Calculated properties

compound  space group  system  theory  remark  result  lab value
tetragonal La$_6$S$_8$Y  I4/mmm, No. 139  neutral S vacancy (6-fold site), 30-atom cell, μ$_i$ = μ$_i$(pure element)  hybrid DFT (HSE06)  doubtful: it includes the strain energy of another functional's geometry  energy of formation 4.9 eV  -
CuSiAsS  R3m  (11-20) surface, 3.8 Å film  r2SCAN+SOC  -  E$_{vac}$ − E$_{CBM}$ 4.0 eV  -
(11$\bar{2}$0) rhombohedral C$_2$HfN$_2$Ti$_3$ surface  R3m, No. 160  7.7 Å slab  DFT (r2SCAN)  -  density of electronic states g(E) within roughly 0.2 eV on either side of the Fermi level 0.328 states/eV per atom  -
SrCa2YPd  P4/mmm  neutral Sr interstitial, 30-atom cell, from the pure elements  DFT (r2SCAN)  -  energy of formation 0.7 eV  -
hexagonal B$_2$Nb  -  -  hybrid DFT (HSE06)  -  density of electronic states g(E) within roughly 0.4 eV on either side of the Fermi level 0.276 states/eV per atom  -
Mg6Pt2Ag  P-3m1  (10-10) surface, 8.0 Å film  HSE12  -  computed electronic band gap 0.0 eV  -
orthorhombic CdCu$_2$S$_4$Si  Pmn2$_1$, No. 31  W at the Cd position, site fraction 1/4  DD-r2SCANH  -  computed largest energy gap near the Fermi level 1.291 eV; computed energy gap between occupied and unoccupied states 1.291 eV; net magnetic moment of the simulation cell (spin only) 2 μ_B; largest single-site spin moment (m$_{max}$) 1.065 μ_B  undoped CdCu2S4Si (orthorhombic, Pmn21): band gap = 2.45 eV
BeSiTe$_4$Tl$_2$  -  (100) film, slab thickness of about 8 Å, indexed in the ordered cell, Te atoms nearest the surface replaced with Se  hybrid DFT (HSE06)  -  computed minimum direct band gap 1.302 eV  -